Simulation summary

crystal & symmetry & system & theory & remark & result \\
\hline
Ti & Im3̄m, no. 229 & - & PBEsol & - & DOS near EF (about ±0.2 eV) 2.305 states/eV per atom; mean magnitude of the group velocity on the Fermi surface 2.993 10⁵ m/s \\
VFe4 & Fmmm & - & PBEsol & - & DOS near EF (about ±0.2 eV) 0.841 states/eV per atom; electron spin polarization in an energy window around EF 33.38 %; largest atomic spin magnetic moment 2.248 Bohr magnetons \\
CdCuO₂ & P4̄m2, no. 115 & - & PBE & - & DOS near EF (about ±0.2 eV) 0.247 states/eV per atom; mean magnitude of the group velocity on the Fermi surface 4.790 10⁵ m/s \\
FeCoPdRu & Pmmm, no. 47 & - & PBE & - & DOS near EF (about ±0.2 eV) 1.247 states/eV per atom; mean magnitude of the group velocity on the Fermi surface 2.973 10⁵ m/s; electron spin polarization in an energy window around EF 11.86 %; largest atomic spin magnetic moment 2.507 Bohr magnetons \\
SrTl & Pm3̄m, no. 221 & - & r2SCAN & - & DOS near EF (about ±0.2 eV) 0.525 states/eV per atom; mean magnitude of the group velocity on the Fermi surface 8.718 10⁵ m/s \\
Sr3Ca3Au2Hg2 & Amm2 & +2% biaxial strain in the (001) plane, other dimensions held & PBEsol & doubtful & DOS near EF (about ±0.2 eV) 0.570 states/eV per atom \\
Sc₂AlP₃ & P6̄m2, no. 187 & - & r2SCAN+rVV10 & - & DOS near EF (about ±0.2 eV) 0.158 states/eV per atom \\
MnCoS & F4̄3m, no. 216 & - & SCAN & - & DOS near EF (about ±0.2 eV) 0.644 states/eV per atom; mean magnitude of the group velocity on the Fermi surface 2.593 10⁵ m/s; electron spin polarization in an energy window around EF 100 %; largest atomic spin magnetic moment 3.624 Bohr magnetons \\
WReO₆ & P4/mmm, no. 123 & pressurized to 3 GPa & LDA & - & DOS near EF (about ±0.2 eV) 0.162 states/eV per atom \\
SnTiTe₄ & P3̄m1, no. 164 & - & rev-vdW-DF2 & - & DOS near EF (about ±0.2 eV) 0.528 states/eV per atom \\
AgCuNiSn & F4̄3m, no. 216 & - & LDA & - & DOS near EF (about ±0.2 eV) 0.373 states/eV per atom; mean magnitude of the group velocity on the Fermi surface 8.772 10⁵ m/s \\
TiOsP & P-62m & -3% biaxial strain in the (10-10) plane & PBEsol & doubtful: the average over energy may be far from the value at the Fermi level itself, and can even change the other way & DOS near EF (about ±0.2 eV) 0.701 states/eV per atom \\